First-principles data

PET-MAD-S 1.6 (machine-learned potential) predicts that the (110) surface of L10 NiZn (space group P4/mmm) (11.5 Å film) has an E_surf of 1.8 J/m².

PBEsol gives the (110) surface of RuCoGa₂ (space group P4/mmm, No. 123) (film thickness 6.2 Å) an E_surf of 1.9 J/m².

PBEsol gives the (11-20) surface of Al₂AsSb (space group P3m1, No. 156) (film thickness 8.4 Å) an E_surf of 0.6 J/m².

PBEsol gives the (11-20) surface of GaAl₂P₃ (space group P3m1, No. 156) (film thickness 3.8 Å) (remark: doubtful: it includes the strain energy of another functional's geometry) an E_surf of 0.8 J/m².

SCAN gives the (101) surface of KInTe₂ (space group I4/mcm, No. 140) (film thickness 11.3 Å) (remark: doubtful: it includes the strain energy of another functional's geometry) an E_surf of 0.4 J/m².

MACE-MPA-0 (machine-learned potential) predicts that the (11-20) surface of h-MgO (film thickness 8.7 Å) has an E_surf of 1.1 J/m². In the lab, MgO (Fm-3m) shows a mean surface energy of 1 J/m² (298 K, in vacuum or inert gas).

SevenNet-l3i5 (machine-learned potential) predicts that the (010) surface of TiSi (space group Cmmm, No. 65) (film thickness 12.7 Å) has an E_surf of 1.2 J/m².

EAM (force field) gives the (110) surface of W₄Ag (space group I4/mmm, No. 139) (film thickness 9.1 Å) an E_surf of 2.1 J/m².